We ran DFT-PBEsol on cubic IrLiIn2 (Fm-3m) (on the lattice of IrRhIn2) and found that its density of states within about 0.2 eV of the Fermi energy is 0.356 states/eV per atom, its avg. Fermi velocity vF is 9.105 10⁵ m/s, its Drude plasma energy ħω_p averaged over directions is 7.053 eV and its ρ0λ averaged over transport directions is 9.482 10⁻¹⁶ Ω m².
When Ba2HfTiRh2As4 (C222) is calculated with mBEEF, the density of states within about 0.2 eV of the Fermi energy is 0.388 states/eV per atom.
When tetragonal Na2HgSiSe4 (I-42m) is calculated with DFT-PBEsol, the bulk elastic modulus is 29 GPa.
We ran optB88-vdW on rhombohedral InAl3P2Sb2 (R3m) and found that its me* is 0.09 m_e.